DFT results

r2SCAN+U shifted to the HSE06 gap predicts that CaV2O9P2 [Pnma, #62] has a long-wavelength refractive index of 1.78, an ε∞ of 3.18, a 589 nm refractive index of 1.82, a Δn(λ → ∞) of 0.038, a birefringence at 589 nm of 0.037 and an energy at which direct absorption first reaches 1 per micrometre of 2.88 eV.

r2SCAN+U gives Nb2CoCa2O8 [C2/c, #15] an effective mass of electrons at an angle of 28° to the crystallographic c axis of 4.2 m_0, an electron effective mass at 13° from [101] of 8.8 m_0 and a me* along b of 20 m_0.

r2SCAN+U gives WBaF5 [C2/c, #15] a magnetic moment per atom of 0.00 Bohr magnetons per atom.

DFT (r2SCAN) gives L12-ordered Pt3Co an absorptive part of the interband relative permittivity at 3 eV of 14 and an absorptive part of the interband relative permittivity at 5 eV of 5.6.